Computed values

[BEEF-vdW on rev-vdW-DF2 geometries] unfunctionalized NiAl(110), ordered monolayer of the thiol C8H18S (R-SH → RS* + ½ H2, R = octyl), molecular coverage 3.46 nm⁻², 2 per periodic cell (remark: not checked against measurements): per-molecule reaction energy ΔE_r (from the uncoated surface and gaseous reactant, ΔE_r < 0 favorable) = -1.28 eV, φ (uncoated substrate) = 4.91 eV
[DD-r2SCAN] wurtzite GaN, Cd_Ga-V_Ga associate, spin state with total moment 2 μB for defect charge 0 and 3 μB for defect charge -1, metastable form of the defect at charge 0 (remark: the same atoms are lower as another defect; may be a broken-symmetry spin state; the spin is unsure; the carrier's state changes on the way, so the curve is extrapolated; the carrier changes its orbital on the way; such barriers missed their lab check, and real ones can be far lower): Marcus electron-capture barrier, q = 0 = 1.52 eV
[RPBE//r2SCAN+rVV10] S/Al(100) with 18.9 S atoms nm⁻² adsorbed on the originally clean surface, reaction S(g) → S(surface), periodic surface cell, 1.27 nm² in area (remark: r2SCAN+rVV10 missed its lab check; a rebuilt layer, which a real surface needn't reach): mean energy of reaction for building up this coverage from zero = -4.44 eV
[r²SCAN] an extra Rh atom in amorphous Al2SiO5, charge -1, mean over cells' lowest sites (remark: this method missed its lab check; a learned potential made the glass): nearest-neighbor distance of Rh = 2.05 angstrom
[ωB97M-V/SMD//B3LYP-D4] aqueous cleavage of the Si-C bond of Si(OH)2F-CH2SiH3 (a cluster model of SiC or SiCO) by water (helped by NH3), associative pathway, 3 additional explicit waters, etchant concentration 1 mol/L (remark: this method missed its lab check): gas-phase electronic energy term in the Gibbs free energy barrier ΔG‡ at 25 °C = 45.5 kJ mol⁻¹, ΔΔG‡_solv (continuum model, 25 °C) = 17.1 kJ mol⁻¹, zero-point vibrational energy (ZPVE) contribution to the Gibbs energy of activation at 25 °C = 8.0 kJ mol⁻¹, thermal enthalpy component of the free energy barrier at 25 °C = -2.5 kJ mol⁻¹, entropic barrier −TΔS‡ at 25 °C = 59.7 kJ mol⁻¹
[r²SCAN] Ni at the Ir/TaN coincidence phase boundary, (111) plane of Ir against the Ta-terminated (0001) plane of WC-type TaN, most favorable segregation site, 1 solute per 1.02 nm², supercell with 16:13 surface cells, rotation angle 13.9°, in-plane strains in TaN of 2.7% and 2.7% (remark: an idealized interface, with no sites tried inside the TaN): minimum Ni-Ta distance from the solute = 2.46 angstrom, minimum Ni-Ir distance from the solute = 2.57 angstrom, net atomic charge of the Ni solute (Bader) = 0.07 e, magnetic moment of the Ni solute (Hirshfeld) = 0.00 μB, Voronoi cell volume of the Ni solute = 14.0 Å³
[RPBE on r2SCAN geometries] interstitial Be in amorphous Ni55W45, relaxation started from the biggest holes in the network, averaged over sites (remark: the same calculation in r2SCAN missed its lab check; a learned potential made the glass; single hops understate the barrier to diffusion): minimum single-hop barrier = 1.12 eV
[PBEsol on r2SCAN geometries] AuAl2 in Fm-3m, Mn on Al's site, rich limits set by the pure elements or spontaneous vacancies, ignoring other compounds (remark: not checked against measurements): Mn impurity formation energy in the Au-rich limit, referenced to bulk Mn = 0.71 eV, Mn impurity formation energy in the Al-rich limit, referenced to bulk Mn = 1.39 eV
[r²SCAN] interstitial Ge in amorphous W39Si23N38, relaxation started from the biggest holes in the network, averaged over sites (remark: this method missed its lab check; a learned potential made the glass; the glass settled further at some sites; single hops understate the barrier to diffusion): minimum single-hop barrier = 1.46 eV, dissolution energy at the saddle point of the lowest-barrier hop, relative to bulk Ge = 2.44 eV
[HSE06 ΔSCF on r2SCAN+rVV10 geometries] monoclinic HfO2(-111) hydroxylated to 2.3 bridged and 2.3 terminal OH groups/nm², surface O atom (bonded to Hf, and to Zr of the adsorbate; 0.1 Å above the adsorbate-free surface's top heavy atom) beside the adsorbed product of the step O-H* + O-Zr(OH)3* → (O)2Zr(OH)2* + H2O (earlier: ZrCl4 binds at O-H and loses Cl as HCl, then H2O replaces the grafted group's Cl with OH, releasing HCl (three times)), adsorbate coverage of 0.76 per nm² (remark: its lab check passed, but had no case like this; the product may have lower forms): O 1s BE (vs. E_vac of the adsorbate-free surface, one-point calibration to experiment) = 535.03 eV, O 1s binding energy shift relative to the substrate peak = -0.17 eV
[GGA-PBEsol] clean Ru(0001), band of the Mo-Cl stretch of Cl bonded to Mo (mixed with the Ru-O stretch of O bonded to Mo and Ru; one mode per cell) at the reacting site before the step MoO2Cl* → MoO2* + Cl* (earlier: MoO2Cl2 dissociates at its bond to Cl), computational cell 1.0 nm² in area (remark: not checked against measurements): integrated IR absorption intensity per cell, polarised along the surface normal = 13 km/mol
[HSE] CuAu-I ordered In0.5Ga0.5As, S_As-H_i associate, ordered phase of the alloy, minimum-energy defect configuration at each q (remark: the pair may not be bound; not checked against measurements): change in charged-state formation energy at E_F = VBM, q = +2, hydrostatic ΔV/V = -1.5% = 91 meV, change in charged-state formation energy at E_F = VBM, q = +2, hydrostatic ΔV/V = +1.5% = -89 meV, strain-induced shift in formation energy under -2% in-plane biaxial strain on (001), q = +2, E_F = E_VBM = 290 meV, strain-induced shift in formation energy under +2% in-plane biaxial strain on (001), q = +2, E_F = E_VBM = -221 meV, strain-induced shift in formation energy for the lowest-energy defect orientation, uniaxial stress along tetragonal [100], -1% strain, q = +2, E_F = E_VBM = 124 meV, strain-induced shift in formation energy for the lowest-energy defect orientation, uniaxial stress along tetragonal [100], +1% strain, q = +2, E_F = E_VBM = -28 meV